Crystal & Space group & System & Theory & Result \\
\hline
In3SbS6(101) surface & #11 & terminated by half a plane of Sb, with 3 S beneath & r2SCAN+rVV10 & outer atoms move out from slab middle (Sb) -0.21 Å \\
CaLu2O4(100) surface & #62 & Ca-terminated, with O beneath & DFT (r2SCAN) & outer atoms move out from slab middle (Ca) -0.29 Å \\
Ca2MgO3(21-32) surface & #164 & Ca2MgO3-terminated, with Ca2MgO3 beneath & DFT (r2SCAN) & outer atoms move out from slab middle (Ca) 0.07 Å; outer atoms move out from slab middle (Mg) -0.41 Å \\
CaMg2Au(001) surface & #63 & Mg-terminated, with CaAu beneath & DFT (r2SCAN) & outer atoms move out from slab middle (Mg) -0.12 Å \\
SrZn11(210) surface & #141 & terminated by half a plane of Zn, with Zn and 3 Zn beneath & DFT (r2SCAN) & outer atoms move out from slab middle (Zn) -0.23 Å \\
Y2SnSe4(100) surface & #12 & terminated by half a plane of Sn, with Se beneath & r2SCAN+rVV10 & outer atoms move out from slab middle (Sn) -0.37 Å \\
CuAsO3(2-1-19) surface & #148 & terminated by CuAsO2 (out of Cu2As2O5), with O beneath & DFT (r2SCAN) & outer atoms move out from slab middle (Cu) -0.07 Å; outer atoms move out from slab middle (As) -0.16 Å \\
Zn3Sb2(100) surface & #12 & Zn-terminated, with ZnSb beneath & r2SCAN+rVV10 & outer atoms move out from slab middle (Zn) -0.32 Å \\
Cs2PdBi2 & Cmcm & (110) surface, ending in Cs over Bi and Cs & r2SCAN+rVV10 & outer atoms move out from slab middle (Cs) -0.33 Å \\
Ag2SnTeSe2(110) surface & #36 & terminated by half a plane of Se, with Ag beneath & r2SCAN+rVV10 & outer atoms move out from slab middle (Se) 0.15 Å \\
C12H10O2PbS2(001) surface & #14 & H-terminated, with H (out of HO), half a plane of H2C4, O (out of HO), C and C beneath & r2SCAN+rVV10 & outer atoms move out from slab middle (H) 0.32 Å \\
La5Ge3(10-10) surface & #193 & Ge-terminated, with La beneath & DFT (r2SCAN) & outer atoms move out from slab middle (Ge) -0.16 Å \\
Ni2CuAl(111) surface & #123 & Ni2CuAl-terminated, with Ni2CuAl beneath & DFT (r2SCAN) & outer atoms move out from slab middle (Cu) 0.03 Å; outer atoms move out from slab middle (Ni) -0.08 Å; outer atoms move out from slab middle (Al) 0.06 Å \\
Ca2MnO4 & I41/acd & (101) surface, ending in O over CaO and Mn & r2SCAN+U & outer atoms move out from slab middle (O) -0.04 Å \\
Er(OH)2Cl(10-1) surface & #11 & terminated by Cl (out of OCl), with Er, O (out of OCl) and H beneath & r2SCAN+rVV10 & outer atoms move out from slab middle (Cl) -0.05 Å \\
Ca3Ga2P4(10-1) surface & #15 & Ga-terminated, with CaP beneath & DFT (r2SCAN) & outer atoms move out from slab middle (Ga) -0.63 Å \\